{"formula": "beryllium zinc oxide Be3ZnO4", "sg": "I-42m", "case": "neutral missing Zn atom, under +0.5% of biaxial strain in the (001) plane, 32-atom cell, from the pure elements", "xc": "MACE-MPA-0 (machine-learned potential)", "E_f [eV]": 4.33}
{"formula": "RuMnO4", "sg": "Cmmm", "xc": "PBE", "remark": "doubtful", "ΔEf [eV atom⁻¹]": -1.34}
{"formula": "scandium aluminum nitride Sc4AlN5", "sg": "Immm", "xc": "LAK", "computed band-gap energy [eV]": 0.86}
{"formula": "Al", "case": "(110) film, about 10 Å thick, with Cu for the outermost Al", "xc": "r2SCAN", "density of states N(E) averaged over approximately EF ± 0.2 eV [states/eV per atom]": 0.305}
{"formula": "CoCuAl intermetallic", "sg": "F-43m", "case": "(110) slab, 9.8 Å film", "xc": "PBE", "avg. NN distance rNN [Å]": 2.374, "film thickness measured between the outermost atomic centers [Å]": 8.247, "minimum distance between any two atoms [Å]": 2.218}
{"formula": "aluminium nitride (AlN)", "case": "neutral missing N atom in a sheet, 32-atom cell", "xc": "PBE+D3(BJ)", "workfunction [eV]": 2.37}
{"formula": "zinc-blende magnesium selenide(110) surface", "sg": "F-43m", "case": "12.6 Å film", "xc": "r2SCAN", "valence band maximum below the vacuum level [eV]": 6.50}
{"formula": "yttrium scandium indium nitride YSc2In2N5", "sg": "I4mm", "case": "(110) slab, 4.7 Å film", "xc": "PBE", "E_surf [J m-2]": 0.83}
{"formula": "In2GaPAs2(010) surface", "sg": "Cm", "case": "4.2 Å film", "xc": "PET-MAD-S 1.6 (machine-learned potential)", "E_surf [J m-2]": 0.53}
{"formula": "Ge2SiC(11-20) surface", "sg": "P3m1", "case": "7.0 Å film", "xc": "LDA", "valence band maximum below the vacuum level [eV]": 4.53}
{"formula": "zinc-blende CdSe", "sg": "F-43m", "case": "(110) surface, 13.1 Å film", "xc": "r2SCAN", "remark": "doubtful: it includes the strain energy of another functional's geometry", "E_surf [J m-2]": 0.36}
{"formula": "ZrMo2N3", "sg": "Cmc21", "xc": "PET-MAD-S 1.6 (machine-learned potential)", "volume per atom [Å³ per atom]": 10.9}